Ac₅GeTe₄ (space group I4/m) by r2SCAN+rVV10 => density 7.75 g/cm3, energy relative to competing phases 8 meV atom⁻¹, cohesion energy 5.00 eV per atom, density of states at the Fermi level 0.48 per eV per atom
BaVN₂ (space group Cmce) by DFT (r2SCAN) => B0 94 GPa
WIn31P32 (space group P-43m) by r2SCAN+rVV10 => density 4.85 g/cm3, energy relative to competing phases 46 meV atom⁻¹, cohesion energy 3.50 eV per atom, density of states at the Fermi level 0.00 per eV per atom
Mg₅Ag₃ (space group P4/mmm) by DFT (r2SCAN) => density 4.87 g/cm3, energy relative to competing phases 13 meV atom⁻¹, cohesion energy 2.31 eV per atom, density of states at the Fermi level 0.25 per eV per atom
Li₄Ni₃Sn₅O₁₆ (space group P1) by r2SCAN+U (remark: the magnetic order is undecided) => largest local moment 1.67 μB, μ0M 0.15 T, energy by which FM order is favored over the best competing order 1 meV per magnetic atom
ordered Ga₀.₅Al₀.₅Sb(11-20) slab (space group R3m) by RPBE => DFT (RPBE) adsorption energy for C* 3.81 eV
Y₂Si₃O₃N₄ melilite by G0W0@r2SCAN, before the exciton => calculated QP gap Eg (G₀W₀, no e–h interaction) 4.83 eV
Fe₁₀OF₁₉ (space group Amm2) by r2SCAN+U+rVV10 => cell volume per atom 12 Å^3/atom